Calculated properties

We ran PBEsol ΔSCF on r²SCAN+rVV10 geometries on a C atom (bonded to 3 H and C; one of 8 alike) of intact adsorbed Hf(OiPr)4 on OH-terminated amorphous SiO2 (4.1 OH nm⁻²) (0.34 nm⁻² coverage) (remark: not checked against measurements; one small patch, and a learned potential made the glass; the surface is metastable, as it has a lower form; at best metastable, as a reacted form is lower) and found that its core-level C 1s binding-energy shift (relative to C bonded to 3 H and C in gaseous Hf(OiPr)4) is -0.23 eV.

We ran RPBE ΔSCF on r²SCAN+rVV10 geometries on a C atom (bonded to 3 H and Si; one of 3 alike) of intact adsorbed trimethyl(pyrrolidino)silane on 0.25 ML O(hcp)/Ru(0001)-(2×2) (0.99 nm⁻² coverage) (remark: not checked against measurements; the hole is probably overscreened in this small cell; a charge-transfer final state, so the main line may lie higher) and found that its core-level C 1s binding-energy shift (relative to C bonded to 3 H and Si in gaseous SiMe3(NC4H8), after adding the adsorbate-free surface's work function) is 0.20 eV.

We ran PBEsol ΔSCF on r²SCAN+rVV10 geometries on a C atom (in C9H24HfN3O3; bonded to 3 H and N; one of 3 alike) of the adsorbed product of the step O-Hf(NEtMe)3* + O3 → O-Hf(NEtMe)2(NMeCHMe-OOOH)* (earlier: Hf(NEtMe)4 binds at O-H and loses NEtMe as HNEtMe) on hydroxylated (-111) surface of monoclinic HfO2 with 2.3 terminal and 2.3 bridging OH groups per nm² (0.76 nm⁻² coverage) (remark: not checked against measurements; the product may have lower forms) and found that its core-level C 1s binding-energy shift (relative to C bonded to 3 H and N in gaseous Hf(NEtMe)4, a mean over 4 such atoms) is 0.00 eV.

When a C atom (bonded to 3 H and C; one of 2 alike) of intact adsorbed iPrOH on clean (0001) face of Al2O3 in the alpha phase (0.73 nm⁻² coverage) is calculated with PBEsol ΔSCF on r²SCAN+rVV10 geometries (remark: not checked against measurements), the core-level C 1s binding-energy shift (relative to C bonded to 3 H and C in gaseous iPrOH, a mean over 2 such atoms) is -0.27 eV.

We ran HSE06 ΔSCF on a C atom (bonded to 4 Si at 1.87 to 1.89 Å; 4.9 Å from the defect's centre; 3.9 Å into the 4H-SiC from the interface at the Si face (0001) of 4H-SiC) at interstitial H (charge -1; 7.0 Å into the 4H-SiC from the interface at the C face (000-1) of 4H-SiC) in a stack of polar-face SiO2/4H-SiC interface model 3 (remark: atoms' shifts narrowly missed their lab check; one small model of the interface) and found that its core-level C 1s binding-energy shift (relative to the same atom without the defect) is -0.32 eV.